Calculated properties

When a surface Zn atom (bonded to 3 O, and to C of the adsorbate; 1.7 Å below the adsorbate-free surface's top heavy atom) beside intact adsorbed Pt(MeCp)Me3 on bare amorphous InGaZnO4 (coverage 0.86 per nm²) is calculated with HSE06 ΔSCF on r2SCAN+rVV10 geometries (remark: its lab check passed, but had no case like this; one small patch, and a learned potential made the glass; its calibration, in a metal, may not carry over), the binding energy E_b of the zinc 2p3/2 level with respect to the vacuum level of the surface without adsorbates (calibrated to one measured line) is 1027.54 eV. When dichlorodimethylsilane adsorbed on methylated a-SiO2 representing SiOCH, with surface densities of 2.8 nm⁻² for Si-CH3 and 1.4 nm⁻² for OH (lateral cell area 1.45 nm², under 10 Pa of gas) is calculated with transition-state theory on rev-vdW-DF2//r2SCAN+rVV10 (remark: not checked against measurements; one patch of a glass that a learned potential made; the slab may have a lower form), the base-10 logarithm of the equilibrium fractional coverage of the intact adsorbate at 250 °C, without reactions is -7.7. When C in an interstitial position in monoclinic hafnium(IV) oxide (most stable geometry for each charge state) is calculated with HSE06 (remark: not checked against measurements), the transition level ε(4+/2+) measured from the VBM is 2.30 eV. We ran rev-vdW-DF2//r2SCAN+rVV10 on the reaction Si3H8(g) → Si2H5* + SiH3* (dissociative adsorption) at two bonded surface atoms (bare Si and bare Si) on hydrogen-passivated silicon (110) surface outside the reaction site (1.25 nm² supercell) (remark: r2SCAN+rVV10 missed its lab check on barriers; a lower path may exist) and found that its activation barrier relative to the adsorbed state is 0.44 eV, its transition state energy with respect to the isolated reactants is -0.16 eV, its barrier for the reverse reaction is 2.19 eV and its overall barrier height, largest energy difference between any state and a later, higher one is 0.44 eV.